{"compound": "tetragonal ZrPS", "space_group": "P4/nmm", "system": "(100) face, slab thickness = 3.6 Å", "method": "mBEEF", "E_vac − EF [eV]": 4.87}
{"compound": "rhombohedral SrNiSi2", "space_group": "R3m", "system": "(11-20) face, slab thickness = 5.8 Å", "method": "r2SCAN+rVV10", "E_vac − EF [eV]": 3.38}